Pd2Ge in P4/nmm, no. 129, biaxially strained by -1.2% in the (001) plane | r2SCAN | volume: 15.3 Å³ per atom
NiPtCoFe3 in P4mm, no. 99 | PBEsol | volume: 11.9 Å³ per atom